Computed values

Task: estimate the HSE06 result for interstitial Si near the interface of SiO2 on Si(001) (model 3) (within amorphous SiO₂, 1.0 Å off interface 1, attached to 3 O in charge state q = +2, to 1 H and 3 Si in charge state q = 0) (remark: one site in one model; one charge is only metastable; includes a wider rearrangement of the stack; the defect moves or rebonds away from this site; this method missed its lab check; includes rebonding).
Answer: vertical level above valence band of Si (charge +1 to 0) 0.89 eV, relaxation energy after the vertical transition (charge +1 to 0) 2.15 eV and mass-weighted displacement ΔQ between the charge states (+1/0) 15.4 amu^½ Å

Q: What does HSE06 give for a Si vacancy near the interface of HfO₂/SiO₂ on (110)-oriented Si (2.7 Å into the Si from interface 4, the lower (110) face of Si against SiO2, at a site bonded to 4 Si) (remark: one site in one model; a nearby site is lower; a lower state of another sort isn't counted; not converged with the cell's size; this method missed its lab check; includes rebonding)?
A: The vertical level above valence band of Si (charge 0 to +1) is -0.17 eV, the relaxation energy after the vertical transition (charge 0 to +1) is 0.54 eV and the mass-weighted displacement ΔQ between the charge states (+1/0) is 12.7 amu^½ Å.